Calculated properties

* orthorhombic AgInSn (Fmmm): DFT-r2SCAN E_f 0.05 eV per atom
* orthorhombic LiMgVO4 (I212121): DFT-r2SCAN E_f -2.69 eV per atom
* Ba2FeIO6 (Fm-3m): DFT-r2SCAN E_f -1.83 eV per atom
* orthorhombic NbFeP (Pnma): DFT-PBEsol E_f -1.02 eV per atom
* LuScRh2 (Fm-3m): DFT-r2SCAN E_f -1.03 eV per atom
* tetragonal ErNbO4 (I41/amd): DFT-r2SCAN E_f -3.36 eV per atom
* tetragonal Pd5CdAs (P4/mmm): r2SCAN+rVV10 E_f -0.34 eV per atom
* K3Sc2V3O12 (Ia-3d): DFT-r2SCAN E_f -2.90 eV per atom
* rhombohedral YbTiN2 (R-3m): DFT-r2SCAN E_f -1.81 eV per atom
* orthorhombic Nd3Cu4Sn4 (Immm): DFT-r2SCAN E_f -0.58 eV per atom
* orthorhombic TiCoAs (Pnma): DFT-r2SCAN E_f -0.76 eV per atom
* orthorhombic Ba2Pd2Tl (Immm): r2SCAN+rVV10 E_f -0.55 eV per atom